Calculated properties

- ThHg₂ in P6₃/mmc, hexagonal, -3.6% equibiaxial strain in (10-10), other strain components zero: MACE-MPA-0 (machine-learned potential) (remark: without LO-TO splitting) top zone-centre optical mode 149 cm^-1
- GaAlNAs in R3m, rhombohedral: DFT-PBE a 3.624 angstrom, c-axis lattice parameter 18.08 angstrom, volumetric mass density 4.496 g/cm^3, ⟨d_NN⟩ 2.077 angstrom